According to HSE06, H$_{i}$ in beta-V$_{2}$O$_{5}$ in No. 11 (remark: further charges may be stable) has a (+1/0) level relative to the valence band maximum of 2.41 eV and a (+1/0) level's depth below the conduction band minimum of 0.48 eV.

At the r2SCAN+rVV10 with HSE06 band edges level, H$_{i}$ in CuLa$_{3}$GeSe$_{7}$ in No. 173 (Δμ at the growth limit of lowest defect ΔH$_{f}$) (remark: further charges may be stable) shows an E$_{form}$ (E$_{F}$ at midgap) of 1.82 eV.

At the r2SCAN+rVV10 with HSE06 band edges level, Cl$_{O}$ in PtO$_{2}$N$_{2}$ in No. 166 (at the chemical potentials of the host's decomposition phases) (remark: further charges may be stable) shows an energy of formation for net charge +1 with the electron chemical potential at the VBM of 0.36 eV and an energy of formation for net charge 0 with the electron chemical potential at the VBM of 1.99 eV.

At the r2SCAN level, neutral v$_{V}$ in zircon-type VYO$_{4}$ (in the vanadium-rich limit) shows an unrelaxed defect formation energy of 17.44 eV and a change in total magnetic moment of 1 μB.

According to HSE06, the (001) surface of K2Na(NH2)3 in P42/m (ending in half a plane of K over 2 H, from the bulk band edges) has an ionization potential (IP) of 4.6 eV.

At the r2SCAN with HSE06 band edges level, F on O's site in K3VO3S in P21/m (site 2e at 0.69 0.25 0.52) shows an unpaired electron number in the q = +1 state of 0.00 and an unpaired electron number in the q = 0 state of 1.

At the HSE06 level, a disordered solid solution of Zr(Te$_{0.2405}$Se$_{0.7595}$)$_{2}$ in No. 164 shows a calculated band gap of 0.6 eV.

According to r2SCAN+rVV10 with HSE06 band edges, Se vacancy in Si2Se in Cmcm has a (0/-1) level relative to the valence band maximum of 0.23 eV and a (0/-1) level's depth below the conduction band minimum of 0.28 eV.